Computed values

Crystal	Symmetry	Case	Functional	Remark	Result
ZrAgAl	P63/mmc	Hg substituting for Al, 1 in 12	DFT (r2SCAN)	-	lattice constant a 4.578 Å; lattice constant c 6.174 Å; mean distance from the doped site to its 3 nearest neighbours 2.729 Å; change in volume per atom 0.231 %
Fr2AsP2	Fmmm	neutral Fr vacancy (8-fold site), 30-atom cell	DFT (PBEsol)	doubtful	net spin moment of the cell 0.412 μB; largest spin moment on one atom 0.022 μB
ZnN<sub>2</sub>O<sub>6</sub>	No. 205	neutral V<sub>O</sub>, 36-atom cell, μ<sub>i</sub> = μ<sub>i</sub>(pure element)	DFT (PBEsol)	-	defect formation energy 1.5 eV
La2CoAg	P21/m	(010) surface, 6.7 Å film	DFT (r2SCAN)	-	work function 2.6 eV